When a two-dimensional structure of GeBiSbTe4 (+2% biaxial strain in its plane) is calculated with DFT (PBE) (remark: doubtful: the k-points may have missed a band edge, or a crossing of bands), the ionization potential (IP) is 5.35 eV.